Calculated properties

An O atom (bonded to 3 In; 3.70 Å from the defect) at an O vacancy (charge +2; the missing O was bonded to 3 In; nearest metals In at 2.1 Å, In at 2.6 Å, In at 3.4 Å, In at 3.5 Å and In at 3.5 Å) in amorphous In-Zn oxide (In:Zn = 2:1) was studied in r2SCAN (remark: such values missed their lab check; a learned potential made the glass; the sign means little, as η is near 1), where its ¹⁷O C_Q equals -4.95 MHz and its EFG asymmetry parameter η equals 0.98.